First-principles data

According to vdW-DF2, tricarbonyl(1,3-cyclohexadiene)ruthenium adsorbed on bare RuO2(110) (coverage 0.85 × 10¹⁴ cm⁻², molecular state) (remark: partly dissociated, with a bond stretched by over 18%) has a shortest bond from adsorbate C to surface O of 1.34 Å.